Q: What does dielectric-dependent range-separated hybrid r2SCAN give for an adatom of S on free-standing monolayer MoS2 (2H) under 4% biaxial tension?
A: The most stable charge state for EF at midgap is 0.00 e and the only stable charge state q is 0.00 e.

Q: What does DFT-HSE06 give for one Cl atom replacing one O atom in amorphous In-Ga-Zn oxide (In:Ga:Zn atomic ratio 4:1:1) (at an O site originally bonded to Zn at 1.96 Å, In at 2.09 Å, In at 2.14 Å, In at 2.20 Å) (remark: a learned potential made the glass; not checked against measurements; one site in one model; includes a lasting rearrangement of the glass)?
A: The ΔE for filling V_O with ½Cl2 (q = 0 → +1, EF = E_CBM, negative if favorable) is -1.81 eV and the ΔE for filling V_O with ½Cl2 (q = +2 → +1, EF = E_CBM, negative if favorable) is -1.16 eV.

Task: estimate the harmonic transition-state theory on rev-vdW-DF2 result for W(CH3)6* dissociation into W(CH3)5* and CH3* on W(110) (remark: this method missed its lab check on barriers).
Answer: log10 kf(200 °C) in s⁻¹ 11.7, log10 kf(300 °C) in s⁻¹ 11.8, log10 kf(400 °C) in s⁻¹ 11.8, log10 of the reverse rate constant in s⁻¹ at 300 °C, per site at unit coverages -24.0 and common logarithm of the reaction probability per molecule striking the surface from the gas at 300 °C 0.0

Q: What does ωB97X-D3(BJ) give for gaseous AlCl(NH2)⁻ (singlet, anion of: amidochloroaluminium)?
A: The Hirshfeld charge on Al is -0.20 e, the Hirshfeld charge on Cl is -0.45 e and the net charge on the amido ligand from Hirshfeld population analysis is -0.35 e.

Q: What does DFT-HSE06 give for an O vacancy near the interface of amorphous HfO2 on amorphous In3GaZn2O8 (0.8 Å into the amorphous HfO2 from interface 1) (remark: one site in one model; one charge is only metastable; the defect moves or rebonds away from this site; a lower structure may be missing; this method missed its lab check)?
A: The thermodynamic charge-state transition energy (+2/0) measured from the valence band top of amorphous In3GaZn2O8 is 3.86 eV.

Task: estimate the DD-r2SCAN result for the point defect V_O in ferroelectric orthorhombic hafnium oxide (in its lowest form at each charge) (remark: not checked against measurements).
Answer: relaxation volume for q = +1, EF at the VBM -1.0 Å³ and relaxation volume in charge state +1 with the Fermi level at the conduction band minimum 0.8 Å³

Task: estimate the HSE06 on r2SCAN geometries result for an O atom (bonded to 2 In, 1 Ga and 1 Zn; 3.52 Å from the defect) at an O vacancy (charge 0; the missing O was bonded to 4 In; nearest metals In at 1.8 Å, In at 2.2 Å, In at 2.3 Å, In at 2.5 Å and In at 3.7 Å) in amorphous InGaZnO_x (In/Ga/Zn molar ratio 5/1/3) (remark: such values missed their lab check; a learned potential made the glass).
Answer: ¹⁷O QCC (C_Q) 2.20 MHz

Task: estimate the r2SCAN on r2SCAN+rVV10 geometries result for one CO molecule in H-free amorphous silicon oxycarbide with 9 at.% C (Si42C10O64 model) (at one cell's bottleneck, in a ring of 9 Si and 9 O atoms, centred 2.43 Å from the nearest atom of the undisturbed glass, closest contact C to O 2.55 Å) (remark: not checked against measurements; the glass is a bond-switching model; for the intact gas, which may also react with the glass).
Answer: ETS − E_gas for permeation (TS: highest point of the easiest path through the glass, gas: free-gas reference state) 0.46 eV and diffusion activation energy ED (maximum along the most favourable pathway through the glass, measured from the most stable site) 0.57 eV